Computed values

Formula  Space group  Case  Functional  Result
Al₇Ti₇GeBO₂₈  P1, no. 1  nonmagnetic calculation  DFT-HSE06  calculated minimum direct band gap 5.31 eV; density ρ 3.46 g/cm3
V₅B₁₂  C2/m, no. 12  -  DFT-r2SCAN  surface energy of the most stable facet and termination 1.62 J m⁻²; work function of the most stable termination of the lowest-energy surface 6.53 eV
Hf₅Te₂  I4/mmm, no. 139  -  r2SCAN+D4  shear modulus 38 GPa; Young's modulus E 93 GPa
Li3Ca3Nd3Mg17Zn3  R3m  no spin  DFT-r2SCAN  E_form -0.12 eV/atom